When Au4HfY [#123] is calculated with DFT (PBEsol), the bulk modulus is 145 GPa.
When Cd2Pb3S5 [#166] is calculated with PET-OMAD-S (machine-learned potential), the bulk modulus is 64 GPa.
We ran PET-OMAD-S (machine-learned potential) on Au2SrZn2Zr [#164] and found that its bulk modulus is 75 GPa.
When ordered BeS0.2Te0.8 [#160] is calculated with MACE-MPA-0 (machine-learned potential), the bulk modulus is 62 GPa.
When Na6OTe2 [#225] is calculated with DFT (PBEsol), the bulk modulus is 20 GPa.
When RuTeZr [#216] is calculated with WC, the bulk modulus is 154 GPa.
We ran MACE-MPA-0 (machine-learned potential) on BIn3P4 [#115] and found that its bulk modulus is 76 GPa.
When Zn3Si [Cmmm] is calculated with BEEF-vdW, the bulk modulus is 67 GPa.
When ordered Hf0.5Zr0.5Au4 [#83] is calculated with DFT (PBEsol), the bulk modulus is 173 GPa.
We ran r2SCAN meta-GGA on Be5Hf [P6/mmm] and found that its bulk modulus is 135 GPa.
When NaSe2Tl [#166] is calculated with PET-OMat-S (machine-learned potential), the bulk modulus is 32 GPa.
We ran MACE-MPA-0+D3(BJ) (machine-learned potential) on Cl6CsGaSr [#149] and found that its bulk modulus is 15 GPa.
We ran DFT (PBEsol) on BiCaFeHfO6 [#146] (remark: not the ground state) and found that its bulk modulus is 138 GPa.
When BeP2Rb4 [#166] is calculated with PET-OMat-S (machine-learned potential), the bulk modulus is 15 GPa.
We ran PET-OMat-S (machine-learned potential) on CaN6Sr2Zr3 [#12] and found that its bulk modulus is 149 GPa.
We ran PET-OMat-S (machine-learned potential) on AgLaNiZn [#160] and found that its bulk modulus is 69 GPa.